Calculated properties

monoclinic gallium(III) oxide, P replacing Ga, charge state +2, at the Ga site coordinated by 4 O at 1.84–1.87 Å; DFT (r2SCAN); mean QTAIM charge q(O) of 2 atoms 3.4 Å from the centre of the defect -1.29 e; Bader charge on a single Ga atom at 3.6 Å from the defect centre 1.99 e
amorphous SiO2 with 4.1 OH per nm², O atom (in C8H11O2Si; bonded to C and Si; accepting an H bond from O) of the adsorbed product of the step O-H* + SiPh(OMe)3 → O-SiPh(OMe)2* + MeOH, coverage 0.69 per nm²; r2SCAN on r2SCAN+rVV10 geometries (remark: one small patch, and a learned potential made the glass; the surface is metastable, as it has a lower form; the product may have lower forms); ground-state partial charge on O from Bader analysis -1.39 e; Bader atomic charge q(O) in the core-hole final state, hole charge counted -0.79 e; number of electrons gained by the adsorbate on core-hole formation from Bader analysis, which overestimates the charge transfer 0.09
clean Mo(110) surface, O atom (bonded to Ru, and to 3 Mo of the surface; one of 3 alike) of intact adsorbed RuO4, surface concentration Γ = 0.89 nm⁻²; r2SCAN on r2SCAN+rVV10 geometries (remark: partly dissociated, with a bond stretched by over 18%; at best metastable, as a reacted form is lower); ground-state partial charge on O from Bader analysis -1.11 e; Bader atomic charge q(O) in the core-hole final state, hole charge counted -0.78 e; number of electrons gained by the adsorbate on core-hole formation from Bader analysis, which overestimates the charge transfer 0.73; max–min spread in initial-state O 1s chemical shifts among like atoms 0.07 eV
clean amorphous InGaZnO₄ surface, surface O atom (bonded to H, Ga and In; 0.1 Å below the adsorbate-free surface's top heavy atom) beside reacted hexafluoroacetylacetone (enol) (split into C5HF6O2 (on In and Zn) and H (on O)), surface concentration Γ = 0.86 nm⁻²; r2SCAN on r2SCAN+rVV10 geometries (remark: one small patch, and a learned potential made the glass; other products may be lower); ground-state partial charge on O from Bader analysis -1.25 e; Bader atomic charge q(O) in the core-hole final state, hole charge counted -0.78 e
amorphous Al2O3 with 7.2 OH per nm², O atom (bonded to C, and to Al of the surface) of intact adsorbed butanal, coverage 0.90 per nm²; r2SCAN on r2SCAN+rVV10 geometries (remark: one small patch, and a learned potential made the glass; the surface is metastable, as it has a lower form; less sure, as electrons probably drifted into a level that the hole pulls down); Bader atomic charge q(O) in the core-hole final state, hole charge counted -0.74 e; number of electrons gained by the adsorbate on core-hole formation from Bader analysis, which overestimates the charge transfer 0.26
cubic indium(III) oxide, pair made of interstitial F and Sn replacing In, charge q = 0, host site In (CN 6, d(In–O) = 2.18 Å); DFT (r2SCAN); Bader charge on a single O atom at 0.8 Å from the defect centre -1.28 e; Bader charge on a single In atom at 2.0 Å from the defect centre 1.98 e; Bader charge on a single O atom at 2.3 Å from the defect centre -1.29 e; Bader charge on a single In atom at 2.4 Å from the defect centre 1.99 e; mean QTAIM charge q(O) of 2 atoms 2.7 Å from the centre of the defect -1.29 e; Bader charge on a single O atom at 2.8 Å from the defect centre -1.27 e
rutile germania in P4₂/mnm, tetragonal, pair made of N replacing O and F replacing O, charge state 0; DFT (r2SCAN); Bader charge on a single O atom at 5.0 Å from the defect centre -1.30 e
p(2×2) asymmetric-dimer reconstruction of clean Si(100), O atom (bonded to C; 4.2 Å above the adsorbate-free surface's top heavy atom; one of 3 alike) of intact adsorbed Mo(CO)6, surface concentration Γ = 0.85 nm⁻²; r2SCAN on r2SCAN+rVV10 geometries (remark: at best metastable, as a reacted form is lower); ground-state partial charge on O from Bader analysis -1.14 e; max–min spread in initial-state O 1s chemical shifts among like atoms 0.13 eV
(2×2)-O_hcp/Ru(0001) at θ_O = 0.25, surface O atom (bonded to 3 Ru, and to Ti of the adsorbate; 0.4 Å above the adsorbate-free surface's top heavy atom; one of 2 alike) beside reacted TiCl4 (split into Cl3Ti (on O and Ru) and Cl (on Ru)), surface concentration Γ = 0.99 nm⁻²; r2SCAN on r2SCAN+rVV10 geometries (remark: other products may be lower); ground-state partial charge on O from Bader analysis -1.01 e; Bader atomic charge q(O) in the core-hole final state, hole charge counted -0.72 e; max–min spread in initial-state O 1s chemical shifts among like atoms 0.21 eV
monoclinic zirconium dioxide, pair made of interstitial H and Cl replacing O, charge state 0, at the O site coordinated by 3 Zr at 2.05–2.16 Å; DFT (r2SCAN); Bader charge on a single O atom at 3.1 Å from the defect centre -1.35 e; Bader charge on a single O atom at 3.2 Å from the defect centre -1.35 e; q_Bader(O) for one atom 3.4 Å from the defect center (lower of 2 distinct values at this distance) -1.35 e; partial charge q from Bader analysis of one O atom 3.4 Å away from the defect center, the higher in signed value of 2 types there -1.29 e; Bader charge on a single Zr atom at 3.7 Å from the defect centre 2.65 e; Bader charge on a single O atom at 3.7 Å from the defect centre -1.35 e
monoclinic hafnia, pair made of interstitial H and Ti replacing Hf, charge state +1; DFT (r2SCAN); Bader charge on a single O atom at 1.2 Å from the defect centre -1.32 e; mean QTAIM charge q(O) of 2 atoms 1.9 Å from the centre of the defect -1.33 e; Bader charge on a single O atom at 2.2 Å from the defect centre -1.25 e; Bader charge on a single O atom at 2.5 Å from the defect centre -1.20 e; Bader charge on a single O atom at 2.8 Å from the defect centre -1.29 e; Bader charge on a single Hf atom at 2.9 Å from the defect centre 2.66 e
bare NiSi(010), in the setting Pnma, whose b is the shortest axis, O atom (bonded to H and O, and to Si of the surface) of intact adsorbed H2O2, coverage 0.89 per nm²; r2SCAN on r2SCAN+rVV10 geometries (remark: the thin slab distorts; the surface is metastable, as it has a lower form; at best metastable, as a reacted form is lower); ground-state partial charge on O from Bader analysis -0.86 e; Bader atomic charge q(O) in the core-hole final state, hole charge counted -0.67 e; number of electrons gained by the adsorbate on core-hole formation from Bader analysis, which overestimates the charge transfer 0.85
(111)-oriented CoSi₂ with a bare surface ending in the atomic planes Si, Co, Si, O atom (bonded to C, and to Si of the surface) of intact adsorbed COS, surface concentration Γ = 0.91 nm⁻²; r2SCAN on r2SCAN+rVV10 geometries (remark: at best metastable, as a reacted form is lower); ground-state partial charge on O from Bader analysis -1.32 e; Bader atomic charge q(O) in the core-hole final state, hole charge counted -0.83 e; number of electrons gained by the adsorbate on core-hole formation from Bader analysis, which overestimates the charge transfer 0.70
clean hexagonal La₂O₃(0001), O atom (in ClMoO2; bonded to Mo, and to La of the surface; one of 2 alike) of the adsorbed product of the step MoO2Cl2 → MoO2Cl* + Cl*, surface concentration Γ = 0.83 nm⁻²; r2SCAN on r2SCAN+rVV10 geometries (remark: the product may have lower forms; a little less sure, as it converged slowly); Bader atomic charge q(O) in the core-hole final state, hole charge counted -0.65 e; number of electrons gained by the adsorbate on core-hole formation from Bader analysis, which overestimates the charge transfer 0.36
hydroxylated rutile SnO2(110), with 4.7 terminal OH and 4.7 bridging OH per nm², surface O atom (bonded to 3 Sn; 2.2 Å below the surface's top heavy atom; one of 6 alike); r2SCAN on r2SCAN+rVV10 geometries; ground-state partial charge on O from Bader analysis -1.29 e; Bader atomic charge q(O) in the core-hole final state, hole charge counted -0.80 e
hafnon (hafnium silicate), O vacancy defect, charge 0, atom: O with 1 Si at 1.65 Å and 2 Hf at 2.12 to 2.22 Å, 2.4 Å from the defect; DFT (r2SCAN) (remark: the vacancy's electrons may be shared out unevenly); ground-state q_Bader(O) -1.49 e; defect-induced change in the Bader charge on oxygen -0.01 e
an extra O atom in amorphous TiSi, in one cell, at the highest saddle of the easiest endless path, with nearby atoms Si 1.70, Ti 2.05, Ti 2.21, Ti 2.44 Å away; DFT (r2SCAN) (remark: a learned potential made the glass); partial charge on oxygen from Bader analysis -1.55 e; rough estimate of the partial volume of oxygen 3.8 Å^3; maximum atomic displacement in the host (occurring for Si) 1.13 angstrom
Ni in Fm-3m, O migration by the interstitial mechanism, ferromagnetic, at the highest saddle for diffusion in three dimensions, O next to 4 Ni; RPBE; q_Bader(O) -0.96 e; O Bader volume 8.0 Å^3; O magnetic moment 0.16 Bohr magnetons; Δμ_tot relative to the defect-free crystal -0.4 Bohr magnetons
β-Si3N4 in P63/m, interstitial O next to interstitial O, charge -2, on the N site with 3 Si at 1.73 to 1.74 Å, atom: O with 2 Si at 1.61 to 1.76 Å, part of the defect; DFT (r2SCAN); ground-state q_Bader(O) -1.62 e
ZrSiO4 in I41/amd, vacancy of O next to a vacancy of Zr, charge -2; DFT (r2SCAN); Bader charge on a single O atom at 2.3 Å from the defect centre -1.43 e; mean QTAIM charge q(O) of 2 atoms 2.5 Å from the centre of the defect -1.45 e; mean QTAIM charge q(O) of 2 atoms 2.6 Å from the centre of the defect -1.46 e; Bader charge on a single Zr atom at 2.9 Å from the defect centre 2.73 e; Bader charge on a single Si atom at 3.0 Å from the defect centre 3.20 e; Bader charge on a single O atom at 3.2 Å from the defect centre -1.43 e
clean RuAl(110), O atom (bonded to C, and to Ru of the surface; O-C 1.24 Å, O-surface Ru 2.17 Å; one of 3 alike) of intact adsorbed W(CO)6, surface concentration Γ = 1.00 nm⁻²; r2SCAN on r2SCAN+rVV10 geometries (remark: at best metastable, as a reacted form is lower); ground-state partial charge on O from Bader analysis -1.12 e; Bader atomic charge q(O) in the core-hole final state, hole charge counted -0.76 e; number of electrons gained by the adsorbate on core-hole formation from Bader analysis, which overestimates the charge transfer 0.89; max–min spread in initial-state O 1s chemical shifts among like atoms 0.18 eV
a-HfO₂ and a-SiO₂ between two TiN(001) electrodes (+1.7 O/nm²), added O atom (bonded to 1 Ti at 1.70 Å and 1 Si at 1.81 Å with an angle of 160°; 2.0 Å into the amorphous SiO2 from the electrode's outer plane) at interstitial O (2.0 Å into the amorphous SiO2 from the electrode's outer plane) in a stack; DFT (r2SCAN) (remark: one small model of the interface); Bader partial charge q of oxygen (ground state) -1.18 e; number of electrons gained by the core-ionized atom in bands within ~1 eV of E_F -0.01
4H-silicon carbide, pair made of interstitial H and O replacing C, 4H polytype, charge +1, on the C site with 4 Si at 1.88 to 1.90 Å, atom: O with 3 Si at 1.76 to 1.97 Å, part of the defect; DFT (r2SCAN); ground-state q_Bader(O) -1.67 e
cubic platinum dialuminide in Fm3̄m, cubic, V_Pt–O complex, O adjacent to 3 Al; DFT (r2SCAN); q_Bader(O) -1.77 e; O Bader volume 16.5 Å^3
W(110)–monoclinic HfO₂(010)–W(110) junction with O added at an areal density of 5.6 nm⁻², added O atom (bonded to 1 Hf at 2.00 Å and 2 W at 2.03 to 2.09 Å; 1.5 Å into the monoclinic HfO2(010) from the electrode's outer plane) at interstitial O (1.5 Å into the monoclinic HfO2(010) from the electrode's outer plane) in a stack; DFT (r2SCAN) (remark: one small model of the interface); Bader partial charge q of oxygen (ground state) -1.22 e; number of electrons gained by the core-ionized atom in bands within ~1 eV of E_F -0.06
H-covered Ge(100)-p(2×1) with all dimers doubly occupied (one H per dimer Ge), O atom (in ClMoO2; bonded to Mo; one of 2 alike) of the adsorbed product of the step Ge-H* + MoO2Cl2 → Ge-MoO2Cl* + HCl, surface concentration Γ = 0.78 nm⁻²; r2SCAN on r2SCAN+rVV10 geometries (remark: the product may have lower forms); ground-state partial charge on O from Bader analysis -0.82 e
(111) face of TiN with a full O adlayer, one-third H-capped, occupying the positions of the missing next N layer, surface O atom (bonded to 3 Ti; 0.1 Å below the adsorbate-free surface's top heavy atom) beside reacted atomic H (turned into H2 (with H from the slab, with no bond to the surface)), surface concentration Γ = 1.08 nm⁻²; r2SCAN on r2SCAN+rVV10 geometries (remark: an idealized termination; other products may be lower); ground-state partial charge on O from Bader analysis -1.19 e; Bader atomic charge q(O) in the core-hole final state, hole charge counted -0.79 e
clean AlN(101̄0), O atom (bonded to H and C, and to Al of the surface) of intact adsorbed acetylacetone (enol), surface concentration Γ = 1.08 nm⁻²; r2SCAN on r2SCAN+rVV10 geometries (remark: at best metastable, as a reacted form is lower); ground-state partial charge on O from Bader analysis -1.27 e; Bader atomic charge q(O) in the core-hole final state, hole charge counted -0.81 e; number of electrons gained by the adsorbate on core-hole formation from Bader analysis, which overestimates the charge transfer 0.26